We ran r²SCAN+rVV10 on the reaction HfCp(NMe2)3 → Hf(C5H5)(NMe2)2* + NMe2* (HfCp(NMe2)3 = (cyclopentadienyl)tris(dimethylamido)hafnium) at a full inhibitor layer of butanethiol (bound by BuSH → C4H9* + S* + ½ H2; 2.7 per nm²) on bare W(110) (1.48 nm² cell) (remark: an unconfirmed saddle; the inhibitors move aside, over an unknown barrier) and found that its reacting Hf-N distance at the transition state is 3.14 Å and its reacting N-W distance at the transition state is 2.13 Å. When a Ga atom (bonded to 4 O; 3.72 Å from the defect) at an O vacancy (charge 0; the missing O was bonded to 1 In and 2 Ga; nearest metals Ga at 1.6 Å, In at 2.2 Å, Ga at 3.1 Å, Ga at 3.7 Å and In at 3.8 Å) in amorphous indium-gallium oxide (1:1 In:Ga) is calculated with r2SCAN (remark: not checked against measurements; a learned potential made the glass; with the core hole its sign may differ), the initial-state Ga 1s binding-energy shift (relative to its element's mean in the defect-free film) is -0.04 eV and the initial-state Ga 1s binding-energy shift (relative to the same atom without the defect) is 0.11 eV.